Calculated properties

According to LAK on r²SCAN geometries, an O atom (bonded to 2 In and 2 Zn; 3.12 Å from the defect) at interstitial H (charge -1; as a hydroxyl; nearest metals Zn at 2.5 Å, Ga at 2.7 Å, In at 2.9 Å, Ga at 3.3 Å and Ga at 3.6 Å) in amorphous InGaZnO$_{4}$ with a low mass density of 5.24 g cm⁻³ (remark: such values missed their lab check; a learned potential made the glass; metals trap two of the electrons, and in HSE06 such forms are almost never as stable as charge +1; includes a lasting rearrangement of the glass) has a quadrupole coupling C_Q of ¹⁷O of 1.96 MHz.